Computed values

crystal & case & functional & remark & result \\
\hline
H-terminated AlN(0001)-(2×2) with N adatoms & reaction Ga(C2H5)3(g) + H* → Ga(C2H5)2* + C2H6(g) (exchange with a surface group; the molecule's C atom bonds to the surface group's H atom, and the rest of the molecule stays on the surface) at a surface N adatom, 1.00 nm² supercell & r²SCAN+rVV10 & the saddle covers only a later part of the step & Bader atomic charge Q(N) of the reacting atom in the transition-state structure -2.04 e; Bader atomic charge Q(H) of the reacting atom in the transition-state structure 0.24 e; Bader atomic charge Q(Ga) of the reacting atom in the transition-state structure 1.36 e; Bader atomic charge Q(C) of the reacting atom in the transition-state structure -0.43 e \\
GaN (0001) slab carrying 0.75 F per top Ga & etch step *GaF + HF(g) → *GaF-F + H (on 1 N) (HF splitting its H-F bond), 1.05 nm² cell, Ga site starting with one 1.77 Å bond to F and 1.95, 1.97 and 1.97 Å bonds to N & r²SCAN+rVV10 & the polar slab has an unscreened field; the saddle covers only a later part of the step & q_TS(N) of the reacting atom (Bader) -1.68 e; q_TS(Ga) of the reacting atom (Bader) 1.81 e; q_TS(F) of the reacting atom (Bader) -0.71 e; q_TS(H) of the reacting atom (Bader) 0.60 e \\
clean GaAs (110) facet & reaction PH3(g) → PH2* + H* (dissociative adsorption; PH2 goes to the Ga atom and H to the N atom) at two bonded surface atoms (bare Ga and bare N), 1.35 nm² supercell & r²SCAN+rVV10 & - & Bader atomic charge Q(N) of the reacting atom in the transition-state structure -1.47 e; Bader atomic charge Q(Ga) of the reacting atom in the transition-state structure 0.97 e; Bader atomic charge Q(P) of the reacting atom in the transition-state structure 0.90 e; Bader atomic charge Q(H) of the reacting atom in the transition-state structure 0.16 e \\